Computed values

We ran optB88-vdW on a (10-10) film of Ca2RhZn3 (about 9 Å thick (on the ordered crystal's own axes), with Y for the outermost Ca) and found that its E_vac − E_F is 3.27 eV.

We ran SOGGA on orthorhombic CaPtZn3(110) in Cmcm (10.3 Å film) (remark: doubtful: it includes the strain energy of another functional's geometry) and found that its E_surf is 1.12 J m⁻².

When monoclinic Y2IrSi in C2 is calculated with DFT-PBEsol, the average DOS within approximately ±0.4 eV of the Fermi level is 0.718 states/eV per atom.

When monoclinic SrCaPd2Ga4Si2 in C2 is calculated with DFT-r2SCAN, the formation energy from the elements is -0.61 eV atom⁻¹.

We ran DFT-r2SCAN on orthorhombic thallium manganese chloride(001) in Pnma (14.4 Å film) and found that its magnetization M is 1.00 Bohr magnetons per atom.

When monoclinic La2Pt2Ge3 in P2_1/m is calculated with rev-vdW-DF2, the average DOS within approximately ±0.4 eV of the Fermi level is 0.407 states/eV per atom.

We ran DFT-PBEsol on rhombohedral Ru6Pt(11-20) in R-3m (4.0 Å film) and found that its computed energy gap is 0.00 eV.

We ran DFT (LDA) on orthorhombic AuAl(100) in Pnma (15.5 Å film) and found that its E_vac − E_F is 4.51 eV.